{"formula": "GaSbSe3", "sg": "R3m", "xc": "r2SCAN+rVV10", "computed least direct gap [eV]": 0.65}